DFT results

* Sc₄IrCu₂Al [No. 166]: r²SCAN mean Sc Bader volume 11.2 Å^3, mean Ir Bader volume 30.2 Å^3, mean Cu Bader volume 20.7 Å^3, mean Al Bader volume 23.8 Å^3
* Mg₆PdIn₃ [No. 11]: r²SCAN mean Mg Bader volume 8.1 Å^3, mean Pd Bader volume 46.3 Å^3, mean In Bader volume 38.6 Å^3
* NbFe₄Ni₁₅ [No. 123]: r²SCAN mean Nb Bader volume 11.9 Å^3, mean Fe Bader volume 10.2 Å^3, mean Ni Bader volume 11.3 Å^3
* Na₃IBr₂ [No. 71]: r2SCAN+rVV10 mean Na Bader volume 9.8 Å^3, mean I Bader volume 51.8 Å^3, mean Br Bader volume 43.6 Å^3
* U₂Co₂In [No. 127]: r²SCAN mean U Bader volume 20.6 Å^3, mean Co Bader volume 15.6 Å^3, mean In Bader volume 21.3 Å^3
* TiMnRu2 [P4/mmm]: r²SCAN mean Ti Bader volume 8.9 Å^3, mean Mn Bader volume 10.6 Å^3, mean Ru Bader volume 18.1 Å^3
* BiMn(BO3)2 [P-1]: r2SCAN+U mean Bi Bader volume 17.1 Å^3, mean Mn Bader volume 7.9 Å^3, mean B Bader volume 1.6 Å^3, mean O Bader volume 13.4 Å^3
* NaMoO(P₂O₇) [No. 19]: r2SCAN+U mean Na Bader volume 9.5 Å^3, mean Mo Bader volume 9.7 Å^3, mean P Bader volume 2.8 Å^3, mean O Bader volume 16.1 Å^3
* Ta₆RhPd [No. 200]: r²SCAN mean Ta Bader volume 16.0 Å^3, mean Rh Bader volume 20.6 Å^3, mean Pd Bader volume 19.9 Å^3
* LiLaBiH [No. 129]: r²SCAN mean Li Bader volume 4.0 Å^3, mean La Bader volume 23.1 Å^3, mean Bi Bader volume 48.6 Å^3, mean H Bader volume 8.7 Å^3
* Tm₃FeSi₃ [No. 12]: r²SCAN mean Tm Bader volume 16.2 Å^3, mean Fe Bader volume 15.4 Å^3, mean Si Bader volume 23.1 Å^3
* Ga3AlP4 [I-42m]: r²SCAN mean Ga Bader volume 14.8 Å^3, mean Al Bader volume 6.3 Å^3, mean P Bader volume 28.0 Å^3
* C20H26CuN4O8 [P-1]: r2SCAN+rVV10 mean N Bader volume 11.5 Å^3, mean H Bader volume 5.7 Å^3, mean Cu Bader volume 10.9 Å^3, mean C Bader volume 9.1 Å^3, mean O Bader volume 16.3 Å^3
* CaPd₂AsP [No. 107]: r²SCAN mean Ca Bader volume 13.4 Å^3, mean Pd Bader volume 18.4 Å^3, mean As Bader volume 20.7 Å^3, mean P Bader volume 17.9 Å^3
* HoMoO₄F [No. 14]: r²SCAN mean Ho Bader volume 12.4 Å^3, mean Mo Bader volume 10.2 Å^3, mean O Bader volume 14.9 Å^3, mean F Bader volume 13.8 Å^3
* Li₆Ac₂O₅(O₂) [No. 2]: r²SCAN mean Li Bader volume 3.0 Å^3, mean Ac Bader volume 22.1 Å^3, mean O Bader volume 16.5 Å^3